First-principles data

crystal & system & functional & remark & isotropic hyperfine coupling constant of ¹⁷⁷Hf [MHz] & ¹⁷⁷Hf anisotropic hyperfine parameter b (A∥ = a + 2b) [MHz] \\
\hline
m-HfO2 & W dopant on a Hf site, charge 0, spin 1, about C1 symmetry, nucleus: Hf with 7 O at 2.04 to 2.25 Å, 3.4 Å from the atom with the most spin & PBEsol on HSE06 geometries & hardly checked against measurements for such a metal; the isotropic part lacks core polarization & 7.40 & 0.21 \\